Calculated properties

hexagonal lanthanum oxide, Zn_La defect, total magnetization (μB): 0 for q = -1, 1 for q = -2 by DD-r²SCAN (remark: one charge is never the lowest (negative U); the host itself traps this carrier about as well) → ε(−2/−1) − Ev 5.45 eV, Ec − ε(−2/−1) 0.58 eV
silica (space group P3121), α-quartz type, uniaxial deformation normal to (11-20), no lateral cell relaxation by DFT (r2SCAN) → energy relative to the unstrained structure at 15.8% tensile strain 111.9 meV/atom, energy relative to the unstrained structure at 16.5% tensile strain 125.2 meV/atom, energy relative to the unstrained structure at 18% tensile strain 154.3 meV/atom, energy relative to the unstrained structure at 21% tensile strain 222.1 meV/atom, energy relative to the unstrained structure at 24% tensile strain 301.9 meV/atom, energy relative to the unstrained structure at 27% tensile strain 391.9 meV/atom
clean m-ZrO2(-111), surface Zr atom (bonded to 7 O, and to F of the adsorbate; 1.6 Å below the adsorbate-free surface's top heavy atom) beside reacted SiF4 (split into F3Si (on O and Zr) and F (on Zr)), coverage = 0.75/nm2 by r²SCAN on r²SCAN+rVV10 geometries (remark: other products may be lower) → Bader atomic charge q(Zr) in the electronic ground state 2.66 e, Bader charge on core-ionised Zr, counting the hole's positive charge 2.71 e
amorphous Si3N4 with 4.3 NH2 and 4.3 NH per nm², reaction N-H* + HfCl4 → N-HfCl3* + HCl at a full inhibitor layer of 1,2,4-triazole (bound by triazole + NH2* → C2H2N3* + NH3; 3.4 per nm²), less one molecule per cell,, 1.16 nm² cell by ωB97M-V//r²SCAN+rVV10 (remark: not checked against measurements; its edge-sharing tetrahedra may be unusually reactive; one patch of a glass that a learned potential made; the slab has a lower form) → ΔE, separated reactants → adsorbed products 0.11 eV, energy of the separated products relative to the separated reactants 0.39 eV
baddeleyite-type hafnium oxide, Ru_i defect, total magnetization (μB): 1 for q = +3, 2 for q = +2 by HISS + one-dimensional multiphonon theory with HSE06 coupling (remark: a lower electronic state was found; the spin is unsure; the host also self-traps holes; the repulsion is overstated; depends on where the coupling is taken; such values missed their lab check badly, and real capture can be far faster) → hole capture cross-section σp at 300 K via direct multiphonon emission, defect charge q = +2 before capture 3.7e-22 cm²
alpha-GeSe (space group Pnma), N on Se's site by r²SCAN+rVV10 → Bader charge on N for defect charge state q = 0 -1.50 e, Bader charge on N for defect charge state q = -1 -1.56 e
CoSi2(111) surface reaction Si2H6* → SiH3SiH2* + H* (Si-terminated slab, 16.1 at./nm² of preadsorbed Si), in-plane cell area 1.12 nm² by rev-vdW-DF2 → stretched Si-H bond length in the TS geometry (bond breaking) 1.77 Å, modulus of the imaginary harmonic frequency of the transition structure on a rigid slab 591 cm⁻¹, Bader charge on the adsorbate in the transition state (net) -0.20 e, ΔZPE‡ (forward) -0.11 eV
amorphous multicomponent oxide with In, Ga and Zn cations in a mole ratio of 5:1:3, 40 In atoms, quenched sample no. 3, free of defects by DFT (r2SCAN) (remark: not checked against measurements; a learned potential made the glass) → average initial-state In 1s binding energy shift of the 21 atoms coordinated by 5 O, relative to the average over all In atoms 0.00 eV, average initial-state In 1s binding energy shift of the 18 atoms coordinated by 6 O, relative to the average over all In atoms -0.01 eV
germanium-doped Hf0.5Zr0.5O2, monoclinic P21/c polymorph, 25% cation-site doping, unstressed, disorder represented by a single Hf12Zr12Ge8O64 quasirandom cell by hybrid DFT (HSE06) (remark: not checked against measurements; the monoclinic phase is strongly distorted) → shortest cell edge in the pseudocubic setting 5.016 Å, intermediate pseudocubic lattice constant 5.029 Å, largest pseudocubic lattice parameter 5.377 Å
tantalum disilicide (space group P6222), Au diffusing by the vacancy mechanism, Ta-site substitutional–vacancy pair, vacancy also on the Ta site by optB86b-vdW on r²SCAN geometries (remark: not checked against measurements) → binding energy of the solute–vacancy pair (positive values mean binding) 0.22 eV
gas-phase reaction SiH2I2 → SiHI + HI by ωB97M(2)//PBE0-D3(BJ) (remark: the same calculation in ωB97M-V missed its lab check on main-group barriers; the saddle lies below the separated products) → ΔH‡(298 K), single step 246.4 kJ mol⁻¹
the gas-phase reaction Pt(acnac)2 → Pt(acnac) + acnac, acnac: 4-methylamino-3-penten-2-onato by ωB97M-V//PBE0-D3(BJ) (remark: not checked against measurements) → BDE at 298 K 465.7 kJ mol⁻¹, ΔrG (298 K, 1 bar) 393 kJ mol⁻¹, ΔrG (500 K, 1 bar) 342 kJ mol⁻¹, ΔrG (700 K, 1 bar) 293 kJ mol⁻¹